Q: What does r²SCAN give for Mg3Fe2H14 in P-4m2?
A: The calculated density is 2.52 g/cm^3, the E_hull (compound itself excluded from the hull) is 66 meV per atom and the E_coh is 2.64 eV/atom.

Q: What does r²SCAN give for KNbO2 in R-3m?
A: The calculated density is 5.36 g/cm^3, the E_hull (compound itself excluded from the hull) is 35 meV per atom and the E_coh is 5.55 eV/atom.

Q: What does r2SCAN+rVV10 give for TlCuSe in P6_3/mmc?
A: The calculated density is 8.25 g/cm^3, the E_hull (compound itself excluded from the hull) is 19 meV per atom and the E_coh is 3.36 eV/atom.

Q: What does PBE give for AlSnO2N in Cc?
A: The calculated density is 5.88 g/cm^3, the E_hull (compound itself excluded from the hull) is 273 meV per atom and the E_coh is 5.09 eV/atom.

Q: What does r2SCAN+rVV10 give for AgBi2SbO6 in R3?
A: The calculated density is 8.62 g/cm^3, the E_hull (compound itself excluded from the hull) is 72 meV per atom and the E_coh is 4.07 eV/atom.

Task: estimate the r²SCAN result for RuIrP in F-43m.
Answer: calculated density 12.75 g/cm^3, E_coh 6.04 eV/atom and density of states at the Fermi energy 0.81 per eV per atom

Q: What does r²SCAN give for orthorhombic LaGaO3 in Pnma?
A: The calculated density is 7.21 g/cm^3, the E_hull (compound itself excluded from the hull) is -16 meV per atom and the E_coh is 6.02 eV/atom.
Experiment gives it a density of 7.208 g/cm³ (perovskite, from unit-cell volume).

Task: estimate the r²SCAN result for Mg2NiSn in P63/mmc.
Answer: calculated density 5.18 g/cm^3, E_hull (compound itself excluded from the hull) 31 meV per atom, E_coh 3.05 eV/atom and density of states at the Fermi energy 0.28 per eV per atom

Q: What does r²SCAN give for SrCuF5 in C2/c?
A: The calculated density is 3.82 g/cm^3, the E_hull (compound itself excluded from the hull) is 12 meV per atom and the E_coh is 4.20 eV/atom.

Q: What does PBE give for ScSbO4 in P2_1/c?
A: The calculated density is 5.23 g/cm^3, the E_hull (compound itself excluded from the hull) is -114 meV per atom and the E_coh is 5.50 eV/atom.

Task: estimate the PBE result for Rb2ThO3 in C2/m.
Answer: calculated density 6.01 g/cm^3, E_hull (compound itself excluded from the hull) -130 meV per atom and E_coh 5.38 eV/atom
In the lab, Rb2ThO3 (rhombohedral) shows a density of 6.24 g/cm³ (X-ray density, X-ray diffraction).

Q: What does r²SCAN give for B2 USb?
A: The calculated density is 11.25 g/cm^3, the E_hull (compound itself excluded from the hull) is 150 meV per atom, the E_coh is 4.58 eV/atom and the density of states at the Fermi energy is 0.25 per eV per atom.
When USb (Fm-3m) is measured, the cohesive energy is 930 kJ/mol (heats of formation). When USb (NaCl type, Fm-3m) is measured, the density is 9.98 g/cm³.

Q: What does PBE give for TaWB2 in Pnma?
A: The calculated density is 14.72 g/cm^3, the E_hull (compound itself excluded from the hull) is -10 meV per atom, the E_coh is 7.86 eV/atom and the density of states at the Fermi energy is 0.35 per eV per atom.

Q: What does r2SCAN+rVV10 give for La8(CN2)11I2 in Imm2?
A: The calculated density is 4.45 g/cm^3, the E_hull (compound itself excluded from the hull) is 5 meV per atom and the E_coh is 6.28 eV/atom.

Q: What does r²SCAN give for Ba2CoH5 in I4mm?
A: The calculated density is 4.60 g/cm^3, the E_hull (compound itself excluded from the hull) is 47 meV per atom and the E_coh is 3.06 eV/atom.

Task: estimate the r²SCAN result for La2AgHg3 in P6/mmm.
Answer: calculated density 10.53 g/cm^3, E_coh 2.55 eV/atom and density of states at the Fermi energy 0.53 per eV per atom